First-principles data

diffusion of the O interstitial or interstitialcy along the Σ5 (210)[001] symmetric tilt grain boundary in rock-salt TiN
functional: DFT-PBEsol
remark: not checked against measurements
defect segregation energy with respect to bulk TiN (negative = bound): -5.22 eV